DFT results

Task: estimate the optB88-vdW//rev-vdW-DF2 result for Ru(dmpd)2 adsorbed on Ru(10-15) precovered with 5.9 CO per nm² (1.69 nm² cell, dmpd: 2,4-dimethylpentadienyl) (remark: the same calculation in rev-vdW-DF2 missed its lab check on clean surfaces).
Answer: adsorption energy (negative if bound) -3.34 eV

Q: What does optB88-vdW//rev-vdW-DF2 give for Rh(acac)(CO)2 adsorbed on Rh(111) precovered with 7.6 CO per nm² (1.57 nm² cell, acac: acetylacetonate) (remark: the same calculation in rev-vdW-DF2 missed its lab check on clean surfaces)?
A: The adsorption energy (negative if bound) is -2.55 eV and the change in adsorption energy from the clean surface (positive if weaker) is 0.73 eV.